{"compound": "a-Ge₁₅Sb₁₄Te₇₁", "method": "r2SCAN with HSE06's shift", "remark": "a learned potential made the glass; this method failed a lab check: Tauc gap, between like materials", "theoretical band gap energy by the Tauc method [eV]": 0.573}